crystal	symmetry	system	method	remark	result
hexagonal La2O3	P-3m1	Al on La's site next to Y on La's site, charge -1, spin 1/2, about Cs symmetry, nucleus: La with 7 O at 2.34 to 2.74 Å, 3.98 Å from the atom with the most spin, mean of 2 alike	PBEsol on HSE06 geometries	-	Voronoi atomic spin population ρ 0.008 electrons
alpha-Al2O3	R-3c	N on O's site next to a vacancy of O, charge +3, C2 symmetry, atom: the defect's N, with 1 O and 2 Al as neighbours	DFT (r2SCAN)	-	Einstein frequency along the stiffest axis (all other atoms fixed) 946 cm⁻¹; ν̃_E (intermediate-stiffness axis, all other atoms fixed) 537 cm⁻¹; ν̃_E (softest axis, all other atoms fixed) 274 cm⁻¹
ZnInGaO4	#160	As_Zn, ordered model, q = +1, n_def = 1×10²⁰ cm⁻³, without phonon-carrier scattering	PBEsol (partly with r2SCAN force constants) + T-matrix and Boltzmann transport	the same calculation in r2SCAN missed its lab check on dopants that give free carriers; the real, disordered material conducts heat much less well; rough, as it relaxed to another structure than r2SCAN's; that move may be an artifact of one k-point	average inverse relaxation time for phonon-defect scattering at 1.5 THz (mass term only) 0.014 ns⁻¹; average inverse relaxation time for phonon-defect scattering at 4 THz (mass term only) 4.0 ns⁻¹
the reaction CH3CH2C* → CH3CHC* + H* on Rh(100)	-	-	optB88-vdW//rev-vdW-DF2	the same calculation in rev-vdW-DF2 missed its lab check	reaction barrier measured from the adsorbed reactant 0.67 eV
cobalt at the symmetric [-111] tilt boundary Σ7 (321) of fcc iridium	-	Ir-site substitution, solute areal density 1.21 nm⁻²	DFT-LDA	-	μ(Co solute) 1.09 μB
bare monoclinic HfO2(-111)	-	etch step *HfBr + HBr(g) → *HfBr-Br + H (on 1 O), where Br is shared with Hf (HBr splitting its H-Br bond; once the site has reacted with 1 HBr), 1.31 nm² cell	rev-vdW-DF2//r2SCAN+rVV10	not checked against measurements; the product isn't quite the equation's; the saddle may be that of another motion	reverse barrier from an intermediate 0.57 eV
(101) surface of α-cristobalite SiO2 with 4.9 Q³ silanols/nm²	-	band of the bend of OH bonded to Si (mixed with the Si-O stretch of OH bonded to Si; motion of the slab's own bonds; the 2nd highest in wavenumber of 3 such; one mode per cell) at the reacting site before the step Hf-O-H* + ZrCl4 → Hf-O-ZrCl3* + HCl (earlier: HfCl4 binds at O-H and loses Cl as HCl, then H2O replaces the grafted group's Cl with OH, releasing HCl (three times)), in-plane cell area of 1.6 nm²	r2SCAN+rVV10	such values missed their lab check in r2SCAN+rVV10	vibrational frequency in the harmonic approximation 987 cm⁻¹
amorphous oxide of In and Ga in the atomic ratio 3:1	-	O atom (neighbours In at 2.06 Å (which has 5 O), In at 2.09 Å (4 O), In at 2.14 Å (6 O); 3.53 Å from the defect) at an O vacancy (charge +2; the missing O was bonded to 3 In; nearest metals In at 2.5 Å, In at 2.6 Å, In at 2.9 Å, Ga at 3.1 Å and In at 3.2 Å)	LAK with a full core hole on r2SCAN geometries	such values missed their lab check; a learned potential made the glass; includes a lasting rearrangement of the glass	O K-edge NEXAFS onset shift referenced to the same atom without the defect -0.26 eV; centre-of-gravity shift of the O K-edge absorption spectrum with respect to the same atom in the defect-free cell -0.09 eV
TaN(001)/a-HfO2/TaN(001) MIM structure with 4.8 added oxygen atoms per nm²	-	O vacancy (2.0 Å into the amorphous HfO2 from the electrode's outer plane; nearest its centre are N at 0.1 Å, Ta at 1.9 Å and Hf at 2.1 Å) in a stack	PBEsol on r2SCAN geometries	atoms' shifts narrowly missed their lab check; one small model of the interface; the stack has a lower, rebuilt form; includes a wider rearrangement of the stack; atoms move off their sites	defect-induced initial-state O 1s core-level shift for one atom 2.7 Å from the defect center 0.04 eV; defect-induced O 1s XPS binding energy shift in the initial-state approximation for the one atom of the lower-valued of 2 types located 2.8 Å from the center of the defect 0.16 eV; initial-state contribution to the defect-induced O 1s binding-energy shift ΔEB of an individual atom 2.8 Å from the defect center (algebraically higher of 2 distinct shifts at that distance) 0.26 eV; defect-induced initial-state O 1s core-level shift for one atom 2.9 Å from the defect center 0.04 eV; defect-induced initial-state O 1s core-level shift for one atom 3.0 Å from the defect center 0.08 eV; defect-induced Hf 4f XPS binding energy shift in the initial-state approximation for the one atom of the lower-valued of 2 types located 3.0 Å from the center of the defect 0.04 eV
the aqueous oxidation of the Ge-Si bond of GeH(SiH3)(OH)-SiH3 (a cluster model of SiGe) by H2O2 with F⁻	-	3 further explicit waters, etchant at 1 mol/L, its parts already together, multistep oxidation	LC-ωPBE-D3(BJ)/SMD//B3LYP-D4	this method missed its lab check	ΔGRC relative to isolated reactants (T = 25 °C) 9.3 kJ/mol; Gibbs free energy difference ΔG at 25 °C of transition state 1 (Si-O formation accompanied by H transfer) with respect to the sum of the isolated reactants 77.1 kJ/mol; free energy of INT1 (bond still intact) relative to isolated reactants at 25 °C 70.3 kJ/mol; ΔG(TS2, 2 H transfers) vs. separated reactants at 25 °C 83.2 kJ/mol; ΔG of INT2 relative to the separated reactants (bond intact, 25 °C) 67.3 kJ/mol; Gibbs energy of the third transition state relative to the separated reactants (Ge-O forms, Ge-Si breaks, O-O breaks and 2 H transfers, 25 °C) 122.1 kJ/mol
clean (-111) face of m-ZrO2	-	reaction InMe3 → InMe2* + Me* (dissociative adsorption), in-plane supercell area of 1.33 nm²	r2SCAN+rVV10	this method missed its lab check on barriers; the saddle may be that of another motion	E_act (adsorbed reactants → TS) 0.36 eV; transition-state energy relative to the separated reactants -1.13 eV; reverse barrier 0.13 eV
thermal ALD of TiSi2 on Si/Ti-terminated C54-TiSi2(131) (axes a < b < c) from TiF4, then SiH2I2	-	doses: 10 Pa for 2 s then 100 Pa for 10 s, with 5 s purges	a mean-field microkinetic model on r2SCAN+rVV10//rev-vdW-DF2 (worse than guessing on published processes)	this model missed its lab check; some by-products' volatility is assumed; no growth of TiSi2; that may be false, as this functional puts deposition too far uphill; the outcome rests on a by-product's vapour pressure, which is very unsure	net growth per cycle (GPC) of Si at 400 °C 0.00 atoms/nm²; net growth per cycle (GPC) of Ti at 400 °C 0.00 atoms/nm²
InF3 (bulk)	R-3c	etch reaction InF3(s) + 3 iPrOH(g) → In(OiPr)3(g) + 3 HF(g)	ωB97M-V//r2SCAN+rVV10	only r2SCAN+rVV10 has a lab check's verdict	overall reaction energy per removed atom 4.31 eV
AlN	-	Cd_Al, charge +1, spin 1, about C1 symmetry, nucleus: Al with 4 N at 1.87 to 1.89 Å, 1.89 Å from the atom with the most spin, the lower in isotropic coupling's size of 2 such	hybrid DFT (HSE06)	the isotropic part lacks core polarization	²⁷Al Fermi contact coupling A_iso -11.0 MHz; ²⁷Al dipolar hyperfine coupling b (A∥ = a_iso + 2b) 0.29 MHz
In2O3(111) (bixbyite, clean surface)	-	I atom (in H2ISi; bonded to Si) of reacted SiH2I2 (split into H2ISi (on O) and I (on In)), surface concentration Γ = 0.56 nm⁻²	PBEsol ΔSCF on r2SCAN+rVV10 geometries	not checked against measurements; other products may be lower	ΔBE(I 3d5/2) vs. I bonded to Si in SiH2I2(g) -0.54 eV
ZnO:As (P6₃mc) with [As] = 5.9×10²⁰ cm⁻³ (1.39% of Zn sites)	-	neutral dopants repeated periodically, r2SCAN lattice constants of the undoped host, site symmetry m (Cs), SOC neglected	TASK on r2SCAN geometries	the same calculation in HSE06 missed its lab check; another form is close in energy, and other methods may prefer it	calculated Δ(EC − EV) of the pristine host with the same density n of jellium-compensated electrons -0.029 eV; optical band gap widening (undoped host, same electron concentration, jellium background) 0.857 eV; electron effective mass from the plasma frequency (undoped host in jellium, same n) 0.397 m₀; unscreened plasma frequency of the undoped host with the same number of electrons in a jellium background 1.43 eV